First-principles data

Formula, Space group, Theory, Mean atomic volume [A^3/atom]
GaIrO₄, Cmmm, DFT-r2SCAN, 10